Simulation summary

Task: estimate the hybrid DFT (HSE06) result for an O vacancy near the interface of amorphous Al2O3 on bixbyite In2O3(001) (0.0 Å into the amorphous Al2O3 from interface 2, at a site bonded to 2 Al + 2 In) (remark: one site in one model; one charge is only metastable; the defect moves or rebonds away from this site; includes a wider rearrangement of the stack; not converged with the cell's size; a lower structure may be missing; this method missed its lab check).
Answer: ε(+2/0) − E_VBM of bixbyite In₂O₃ 2.69 eV, transition level below conduction band of bixbyite In2O3 (+2/0) -0.09 eV, defect level (+2/0) above E_V of a-Al₂O₃ 2.22 eV and E_C − E_t (+2/0, a-Al₂O₃) 3.21 eV